With DFT (PBEsol), we obtain for Ti2B2C (space group P63/mmc) a formation energy per atom of -1.03 eV per atom.